Formula	Space group	System	Method	Result
Ti2WCo intermetallic	No. 65	-	DFT-HSE06	DOS within ~0.4 eV of E_F 0.637 states/eV per atom; DOS spin polarization near E_F 13.02 %; maximum local spin moment 1.601 Bohr magnetons
sodium erbium chloride (Na3ErCl6)	No. 14	(010) face, 3.6 Å film	DFT-PBEsol	electron affinity 6.62 eV
Ti4Nb3 intermetallic	No. 139	(110) face, 9.2 Å film	DFT-HSE06	work function φ 4.65 eV
cesium rubidium arsenide (CsRbAs3)	No. 69	-	optB88-vdW	computed maximum bandgap in the neighbourhood of the Fermi energy 0.344 eV; computed energy gap between occupied and unoccupied states 0.344 eV